Simulation summary

* calcite (CaCO3): GGA-PBEsol (remark: of the electrons alone, at long wavelengths) refractive index 1.67, birefringence 0.189; vs observed: refractive index 1.59 (293 K), size of the birefringence 0.172 (chalk pigment)